First-principles data

When a sheet of HfZrS2Se2 (Cm) (3 layers) is calculated with HSE06@PBE (remark: doubtful), the electron affinity is 4.86 eV.
We ran DFT-LDA on GaScN2(11-20) (R3m) (t_film = 9.9 Å) and found that its electron affinity is 2.60 eV.